Simulation summary

gaseous SiH2Et2⁺, doublet, cation of: diethylsilane / ωB97X-D3(BJ) / lowest Hirshfeld spin population on one ethyl ligand: 0.07 / highest Hirshfeld spin population on one ethyl ligand: 0.69